Within HSE06, Cu at the Y position in cubic yttrium(III) oxide (space group Ia-3, no. 206) (site 8a, first shell 6 × O at 2.28 Å on average, μi = μi(elemental)) (remark: a hybrid suits this metal reservoir poorly; not checked against measurements) is found to have a defect formation energy E^f for a mid-gap Fermi level of 8.76 eV, a stable charge state q at midgap EF of -1 e, a formation energy (charge +2, Fermi level at VBM) of 9.06 eV, a formation energy (charge +1, Fermi level at VBM) of 9.52 eV, a formation energy (charge 0, Fermi level at VBM) of 10.03 eV and a formation energy (charge -1, Fermi level at VBM) of 11.58 eV.
Within r2SCAN with HSE06 band edges, interstitial Ti in diamond cubic Si (space group Fd-3m) (with the pure elements as reservoirs) (remark: a lower state may be missing) is found to have a defect formation energy E^f for a mid-gap Fermi level of 1.08 eV and a stable charge state q at midgap EF of 1 e.
Within rev-vdW-DF2 with HSE06 band edges, Al at the Si position in silicon carbodiimide nitride (space group Aea2, no. 41) (Δμi = 0 for all elements, relative to the elemental phases) (remark: not checked against measurements) is found to have a defect formation energy E^f for a mid-gap Fermi level of -0.39 eV and a stable charge state q at midgap EF of -1 e.
Within rev-vdW-DF2 with HSE06 band edges, Ni at the Ti position in cubic strontium titanium oxide (space group Pm-3m, no. 221) (Δμi = 0 for all elements, relative to the elemental phases) (remark: not checked against measurements) is found to have a defect formation energy E^f for a mid-gap Fermi level of 7.92 eV and a stable charge state q at midgap EF of -2 e.